compound & symmetry & method & remark & result \\
\hline
Ba2ZnHfS5 & Cmc21 & r2SCAN + SOC & The undoped crystal's own electrons and holes change the coefficient by 10 μV/K or more up to 10¹⁸ per cm³ at 900 K, and the second set's often at heavier doping and lower temperature too. Those values hang on the gap, and on giving electrons and holes the same relaxation time. r2SCAN usually makes a gap too narrow. HSE06 gives these bands a gap of 1.90 eV & ni at 900 K 3.8e+16 cm^-3 \\
wurtzite-stannite Cu2HgSiS4 & - & HSE06 + SOC & - & ni at 900 K 2.1e+15 cm^-3 \\
SrNiC2 & Amm2 & r2SCAN + SOC & The undoped crystal's own electrons and holes change the coefficient by 10 μV/K or more up to 10¹⁹ per cm³ at 300 K, up to 10²⁰ at 600 K and up to 10²¹ at 900 K, and the second set's often at heavier doping and lower temperature too. Those values, of which some even have their sign reversed, hang on the gap, and on giving electrons and holes the same relaxation time. r2SCAN usually makes a gap too narrow. HSE06 gives these bands a gap of 0.51 eV & ni at room temperature 4.9e+18 cm^-3; ni at 600 K 5.1e+19 cm^-3; ni at 900 K 1.5e+20 cm^-3 \\
GaAlSbAs & R3m & HSE06 + SOC & - & ni at room temperature 4.6e+17 cm^-3; ni at 600 K 2.2e+18 cm^-3; ni at 900 K 5.6e+18 cm^-3 \\
ordered Sn0.25Ge0.75Te & R3m & HSE06 + SOC & - & ni at room temperature 6.8e+16 cm^-3; ni at 600 K 1.4e+18 cm^-3; ni at 900 K 6.7e+18 cm^-3 \\
Ba2Sr2P2O & I4/mmm & HSE06 + SOC & - & ni at 600 K 2.3e+14 cm^-3; ni at 900 K 2.7e+16 cm^-3 \\
Nb2Se9 & P-1 & r2SCAN + SOC & The undoped crystal's own electrons and holes change the coefficient by 10 μV/K or more up to 10¹⁸ per cm³ at 600 K and up to 10¹⁹ at 900 K, and the second set's often at heavier doping and lower temperature too. Those values, of which some even have their sign reversed, hang on the gap, and on giving electrons and holes the same relaxation time. r2SCAN usually makes a gap too narrow. HSE06 gives these bands a gap of 1.48 eV & ni at 600 K 8.6e+16 cm^-3; ni at 900 K 2.8e+18 cm^-3 \\
chalcopyrite silver aluminium telluride & - & r2SCAN + SOC & - & ni at 900 K 1.1e+15 cm^-3 \\
BaCuScTeSe2 & Cmcm & r2SCAN + SOC & The undoped crystal's own electrons and holes change the coefficient by 10 μV/K or more up to 10¹⁸ per cm³ at 600 K and up to 10¹⁹ at 900 K, and the second set's often at heavier doping and lower temperature too. Those values hang on the gap, and on giving electrons and holes the same relaxation time. r2SCAN usually makes a gap too narrow. HSE06 gives these bands a gap of 0.93 eV & ni at room temperature 9.5e+14 cm^-3; ni at 600 K 3.8e+17 cm^-3; ni at 900 K 3.9e+18 cm^-3 \\
LiIrSn4 & I4/mcm & HSE06 + SOC & - & ni at room temperature 3.9e+20 cm^-3; ni at 600 K 4.7e+20 cm^-3; ni at 900 K 5.8e+20 cm^-3 \\
In7GaP8 & F-43m & r2SCAN + SOC & The undoped crystal's own electrons and holes change the coefficient by 10 μV/K or more up to 10¹⁸ per cm³ at 900 K, and the second set's often at heavier doping and lower temperature too. Those values hang on the gap, and on giving electrons and holes the same relaxation time. r2SCAN usually makes a gap too narrow. HSE06 gives these bands a gap of 1.42 eV & ni at 600 K 7.4e+14 cm^-3; ni at 900 K 4.1e+16 cm^-3 \\
Ca3PbH2 & Cmcm & r2SCAN + SOC & The undoped crystal's own electrons and holes change the coefficient by 10 μV/K or more up to 10¹⁸ per cm³ at 300 K, up to 10¹⁹ at 600 K and up to 10²⁰ at 900 K, and the second set's often at heavier doping and lower temperature too. Those values, of which some even have their sign reversed, hang on the gap, and on giving electrons and holes the same relaxation time. r2SCAN usually makes a gap too narrow. HSE06 gives these bands a gap of 0.26 eV & ni at room temperature 4.7e+17 cm^-3; ni at 600 K 6.2e+18 cm^-3; ni at 900 K 2.3e+19 cm^-3 \\
galena (lead sulphide) & Fm-3m & r2SCAN + SOC & The undoped crystal's own electrons and holes change the coefficient by 10 μV/K or more up to 10¹⁸ per cm³ at 300 K, up to 10¹⁹ at 600 K and up to 10¹⁹ at 900 K, and the second set's often at heavier doping and lower temperature too. Those values hang on the gap, and on giving electrons and holes the same relaxation time. r2SCAN usually makes a gap too narrow. HSE06 gives these bands a gap of 0.29 eV & ni at room temperature 1.5e+17 cm^-3; ni at 600 K 2.3e+18 cm^-3; ni at 900 K 8.7e+18 cm^-3 \\
Hg2CdZnS4 & I-42m & r2SCAN + SOC & The undoped crystal's own electrons and holes change the coefficient by 10 μV/K or more up to 10¹⁸ per cm³ at 900 K, and the second set's often at heavier doping and lower temperature too. Those values hang on the gap, and on giving electrons and holes the same relaxation time. r2SCAN usually makes a gap too narrow. HSE06 gives these bands a gap of 1.38 eV & ni at 600 K 1.3e+16 cm^-3; ni at 900 K 3e+17 cm^-3 \\
Ag3GeF7 & Cm & r2SCAN + SOC & The undoped crystal's own electrons and holes change the coefficient by 10 μV/K or more up to 10¹⁹ per cm³ at 900 K, and the second set's often at heavier doping and lower temperature too. Those values hang on the gap, and on giving electrons and holes the same relaxation time. r2SCAN usually makes a gap too narrow. HSE06 gives these bands a gap of 2.51 eV; The holes are so heavy that they may hop rather than move in bands, which the calculation assumes & ni at 900 K 2e+17 cm^-3 \\
InTe & R-3m & HSE06 + SOC & - & ni at 600 K 7.3e+15 cm^-3; ni at 900 K 2.2e+17 cm^-3 \\
LaPt2B & P6222 & HSE06 + SOC & - & ni at room temperature 1.2e+21 cm^-3; ni at 600 K 1.3e+21 cm^-3; ni at 900 K 1.4e+21 cm^-3 \\
half-Heusler TiNiSn & F-43m & HSE06 + SOC & - & ni at room temperature 8.7e+14 cm^-3; ni at 600 K 7.8e+17 cm^-3; ni at 900 K 9.8e+18 cm^-3 \\
CuAu-ordered CuInTe2 & P-4m2 & r2SCAN + SOC & The undoped crystal's own electrons and holes change the coefficient by 10 μV/K or more up to 10¹⁸ per cm³ at 300 K, up to 10¹⁹ at 600 K and up to 10²⁰ at 900 K, and the second set's often at heavier doping and lower temperature too. Those values, of which some even have their sign reversed, hang on the gap, and on giving electrons and holes the same relaxation time. r2SCAN usually makes a gap too narrow. HSE06 gives these bands a gap of 0.63 eV & ni at room temperature 8.6e+16 cm^-3; ni at 600 K 2.4e+18 cm^-3; ni at 900 K 1e+19 cm^-3 \\
LaZnPO & P4/nmm & HSE06 + SOC & - & ni at 900 K 9.4e+15 cm^-3 \\
AgVOF4 & P21/c & r2SCAN + SOC & The holes are so heavy that they may hop rather than move in bands, which the calculation assumes & ni at 900 K 9.5e+16 cm^-3 \\
Li2SnSe3 & Cc & r2SCAN + SOC & - & ni at 900 K 3.3e+15 cm^-3 \\
famatinite-type Cu3AsSe4 & - & HSE06 + SOC & - & ni at room temperature 5.8e+19 cm^-3; ni at 600 K 8.7e+19 cm^-3; ni at 900 K 1.4e+20 cm^-3 \\
Zr2Al4C5 & R-3m & r2SCAN + SOC & The undoped crystal's own electrons and holes change the coefficient by 10 μV/K or more up to 10²¹ per cm³ at 300 K, up to 10²¹ at 600 K and up to 10²¹ at 900 K, and the second set's often at heavier doping and lower temperature too. Those values, of which some even have their sign reversed, hang on the overlap, and on giving electrons and holes the same relaxation time. r2SCAN can close a real gap. HSE06 gives these bands no gap & ni at room temperature 1.3e+21 cm^-3; ni at 600 K 1.3e+21 cm^-3; ni at 900 K 1.4e+21 cm^-3 \\